DFT results

Sr4GeSi3O8(OH)8 [P1, #1] | DFT (r2SCAN) | E_form: -2.32 eV per atom
Na2Ti4O9 [P-3c1, #165] | DFT (PBEsol) | E_form: -2.88 eV per atom
Lu2AgCuS4 [P3m1, #156] | DFT (r2SCAN) | E_form: -1.53 eV per atom
Ag16Hg7PdGe8S32 [P1] | r2SCANh | E_form: -0.32 eV per atom
CdBe4PoTe4 [Imm2, #44] | r2SCAN+rVV10 | E_form: -0.38 eV per atom
La2Ta2O7Cl2 [C2/m, #12] | DFT (r2SCAN) | E_form: -3.26 eV per atom
FeTaO4 [P2/c, #13] | hybrid DFT (HSE06) | E_form: -2.46 eV per atom
MnPd3Cd2 [P2/m] | DFT (r2SCAN) | E_form: -0.46 eV per atom
K2BaIrO4 [I-4m2] | DFT (r2SCAN) | E_form: -1.74 eV per atom
Bi16Te23 [C2/m, #12] | DFT (PBEsol) | E_form: -0.17 eV per atom
LiBa3Cu5Ag [P21/m, #11] | DFT (r2SCAN) | E_form: 0.01 eV per atom
CaGeSiO5 [P212121] | DFT (r2SCAN) | E_form: -2.68 eV per atom
ordered GaAs0.75P0.25 [P-43m, #215] | DFT (r2SCAN) | E_form: -0.46 eV per atom
CsAg7Bi8F32 [Imm2, #44] | r2SCAN0 | E_form: -2.21 eV per atom
ordered BeTe0.5Se0.5 [P41212, #92] | r2SCAN+rVV10 | E_form: -0.61 eV per atom
Pr2SiO4Te [Pbcm, #57] | DFT (r2SCAN) | E_form: -3.15 eV per atom